Formula & Theory & Shortest Ti–N bond length between adsorbate and surface [Å] & Minimum Ti-Ti bond length between adsorbate and surface [Å] & Shortest N–Ti bond length between adsorbate and surface [Å] & Shortest Cl–Ti bond length between adsorbate and surface [Å] & Largest Ti-N bond length inside the adsorbate [Å] & C–N bond length in the adsorbate [Å] \\
\hline
Ti(N(CH3)2)2(HCl)(NH2)Cl adsorbed on N/Ti-terminated TiN(100) & rev-vdW-DF2 & 1.96 & 2.94 & 2.17 & 2.60 & 2.20 & 1.47 \\